Computed values

r2SCAN run on Pd5NiSr3 (P-3m1, trigonal) finished: density = 8.03 g/cm³, energy above competing phases = 40 meV/atom, cohesive energy = 3.93 eV/atom, states at Fermi level = 0.47 per eV per atom
r²SCAN+rVV10 run on SnPtS2 (C2/c, monoclinic) finished: energy of formation = -0.5 eV per atom